First-principles data

Within DFT-PBEsol, a V$_\text{C}$ (q = 0) center (site 1 of 5) in triclinic NbTaC$_{2}$ [P$\bar{1}$, no. 2] (cell size N$_{atoms}$ = 32) is found to have a mean density of states in a window of roughly ±0.4 eV centred on E$_{F}$ of 0.352 states/eV per atom.